| Formula | Case | Method | Remark | ⁷⁵As isotropic hyperfine coupling constant a_iso [MHz] | b(⁷⁵As) (anisotropic hf term, A∥ = a + 2b) [MHz] |
|---|---|---|---|---|---|
| gallium arsenide | arsenic–vacancy defect pair (As_Ga–v_Ga), charge 0, spin 1/2, about C1 symmetry, nucleus: As with 4 Ga at 2.45 to 2.48 Å, 4.05 Å from the atom with the most spin | DD-PBE0 on HSE06 geometries | probably depends on the cell's size; the isotropic part lacks core polarization | 15.5 | 19.0 |